| compound | system | theory | remark | result |
|---|---|---|---|---|
| OH-terminated monoclinic HfO2(-111) (2.3 terminal and 2.3 bridging OH nm⁻²) | reaction O-H* + Ru(EtCp)2 → O-Ru(EtCp)* + EtCpH (Ru(EtCp)2 = bis(ethylcyclopentadienyl)ruthenium) at a full inhibitor layer of (dimethylamino)trimethylsilane (bound by SiMe3(NMe2) + H* → SiC3H9* + C2H7N; 3.1 per nm²), less one molecule per cell,, surface cell area 1.31 nm² | r²SCAN+rVV10 | the reference layer relaxed to a lower form | Bader partial charge on the reacting O atom in the transition-state structure -1.27 e; Bader partial charge on the reacting H atom in the transition-state structure 0.08 e; Bader partial charge on the reacting Ru atom in the transition-state structure 0.79 e; Bader partial charge on the reacting C atom in the transition-state structure 0.00 e |
| amorphous SiO2 with a methylated surface, used as a model of SiOCH, having 2.8 Si-CH3 and 1.4 OH per square nanometer | reaction O-[C3H9Si]* + Co(iPr-amd)2 → O-Co(iPr-amd)* + [C3H9Si]iPr-amd (Co(iPr-amd)2 = bis(N,N'-diisopropylacetamidinato)cobalt) at a full inhibitor layer of (dimethylamino)trimethylsilane (bound by SiMe3(NMe2) + H* → SiC3H9* + C2H7N; 0.7 per nm²), surface cell area 1.45 nm² | r²SCAN+rVV10 | one patch of a glass that a learned potential made; the slab may have a lower form | Bader partial charge on the reacting O atom in the transition-state structure -1.62 e; Bader partial charge on the reacting Si atom in the transition-state structure 2.99 e; Bader partial charge on the reacting Co atom in the transition-state structure 1.25 e; Bader partial charge on the reacting N atom in the transition-state structure -1.36 e |